compound	symmetry	system	measured	functional	remark	CBM effective mass [m₀]
C$_{4}$H$_{5}$N$_{3}$O$_{2}$	P1	external pressure of 6 GPa	-	EV93	doubtful	2.43
Cd$_{4}$SSe$_{3}$	Pmm2	in the Hg$_{4}$SSe$_{3}$ lattice	-	HSE06	-	0.12
C$_{10}$H$_{8}$	P2$_{1}$/c	-	-	rVV10	-	3.51
CsKReBr6	F-43m	-	-	LDA+U	not the ground state; doubtful: the gap is so narrow that the bands may be inverted	0.91
C6H8As2	P21/c	-	-	rVV10	-	0.46
ZrSiS$_{4}$	I4$_{1}$/a	-	-	LAK	-	0.53
ZnCN$_{2}$	P6$_{3}$/mmc	-	-	EV93	-	0.50
C$_{2}$H$_{6}$Cl$_{5}$TaTe	Cmc2$_{1}$	-	-	r²SCAN+rVV10	doubtful	4.91
Ca2CdTe3	Immm	-	-	WC	-	0.73
AlScO$_{3}$	R$\bar{3}$c	-	-	PBEsol	-	2.10
InAl3P2SbAs	Cm	+2% biaxial strain in the (100) plane	-	PBEsol	-	0.12
Ne	Im$\bar{3}$m	(001)-plane biaxial strain: +2%	unstrained Ne (solid, Fm-3m): electron mass 0.5 m_e (from Wannier series of CH3I impurity, impurity exciton spectra)	HSE06+D3	-	0.76
CH6BF4N3	R3m	-	-	GAM	-	2.32
PbCa$_{2}$Cl$_{6}$	P$\bar{3}$1c	-	-	LDA	-	3.26
SnGe6Se3Te4	R3m	-	-	SCAN+rVV10	-	0.26
Xe	Im$\bar{3}$m	external pressure of 2 GPa	-	r²SCAN	-	0.34